First-principles data

At the HSE06-D3(BJ) level, the band of the O-H stretch of weakly hydrogen-bonded OH bonded to Hf and Si (one mode per cell) at the reacting site after the step O-HfCl3* + H2Se → O-HfCl2(SeH)* + HCl (earlier: HfCl4 binds at O-H and loses Cl as HCl) on α-cristobalite SiO$_2$(101) surface with 4.9 single silanol groups per nm² (A$_{cell}$ = 1.6 nm²) (remark: not checked against measurements; the product may have lower forms) shows an infrared intensity (per cell, field normal to the surface) of 0.2 km/mol.
According to r2SCAN+rVV10, the band of the rock of SnH2 bonded to Ge (mixed with the torsion of SnH2 bonded to Ge; one mode per cell) at the reacting site after the step SnH4(g) → SnH3* + H* (at neighbouring atoms of two dimers in one row (bare Si and bare Ge)) on bare silicon (001) surface with a 2×1 reconstruction (A$_{cell}$ = 2.4 nm²) (remark: not checked against measurements; the product may have lower forms) has an infrared intensity (per cell, field normal to the surface) of 0.0 km/mol.